DFT results

## trigonal Mg6Ir2Ag [P-3m1], (10-10) surface, d_slab = 7.9 Å
r²SCAN results
surface energy: 1.39 J/m^2

## tetragonal Cs4RuO4 [I4/m], (001) surface, d_slab = 5.9 Å
r2SCAN+D3(BJ)-ATM results
remark: not the ground state
surface energy: 0.26 J/m^2

## orthorhombic SrPtO3 [Cmcm], (110) surface, d_slab = 12.2 Å
PBEsol results
surface energy: 1.50 J/m^2

## monoclinic Mg2B [C2/m], (100) surface, d_slab = 10.8 Å
PBEsol results
surface energy: 1.18 J/m^2